Formula & Space group & Method & Volume per atom [Å3/atom] \\
\hline
Ga4AlAs5 & Cm & DFT-PBE & 23.9 \\